Simulation summary

| Crystal | Space group | Case | Theory | Result |
|---|---|---|---|---|
| SrSi6N8 (010) | No. 44 | outermost layer 2 N, subsurface N | DFT-r2SCAN | outer atoms move out from slab middle (N) -0.11 Å |
| HoRh2Ge2 | I4/mmm | (101) surface, ending in half a plane of Ho over Rh | DFT-r2SCAN | outer atoms move out from slab middle (Ho) -0.36 Å |
| MgNiGe | Pnma | (100) surface, ending in half a plane of Mg over Ni, Ge, Ge, Ni, 2 Mg and Ni | DFT-r2SCAN | outer atoms move out from slab middle (Mg) -0.25 Å |
| Ta2O5 (010) | No. 12 | outermost layer Ta2O5, subsurface Ta2O5 | DFT-r2SCAN | outer atoms move out from slab middle (Ta) -0.06 Å |
| itsiite (Ba2CaSi4B2O14) | - | (101) surface, outermost layer SiO, subsurface O | DFT-r2SCAN | outer atoms move out from slab middle (O) -0.18 Å; outer atoms move out from slab middle (Si) -0.56 Å |
| SrCu2GeS4 (10-10) | No. 154 | outermost layer S, subsurface S and Sr | DFT-r2SCAN | outer atoms move out from slab middle (S) -0.40 Å |
| In2Cr3F8 (001) | No. 2 | outermost layer In, subsurface F | r²SCAN+U+rVV10 | outer atoms move out from slab middle (In) -0.01 Å |
| ZrPt3Al2 (10-14) | No. 194 | outermost layer Pt, subsurface Al and Pt | DFT-r2SCAN | outer atoms move out from slab middle (Pt) -0.32 Å |